First-principles data

Task: estimate the r2SCAN+D3(BJ)-ATM result for a neutral Li interstitial in ScInSiGeO7 (space group P1) (33-atom cell, from the pure elements).
Answer: E_f 0.1 eV